Computed values

HSE06+D3(BJ) gives an O vacancy in the near-interface region of amorphous HfO2 on a single WSe2 layer (2.5 Å into the amorphous HfO2 from interface 1, at a site bonded to 3 Hf) (remark: one site in one model; a metastable level; this method missed its lab check; includes rebonding) a vertical 0 → +1 transition level above the valence band maximum of monolayer WSe2 of 0.54 eV, a structural relaxation energy after vertical charging, q = 0 to q = +1 of 1.01 eV and a mass-weighted displacement ΔQ between charge states +1 and 0 of 6.8 amu^½ Å.